Si-doped Σ11 (332)[1-10] symmetric tilt grain boundary in fcc Cu, substituting on the most open Cu site, one solute atom per 1.20 nm² by r²SCAN (remark: this method missed its lab check) -> E_seg vs. substitutional solute in bulk Cu (E_seg < 0: segregation favored) 0.01 eV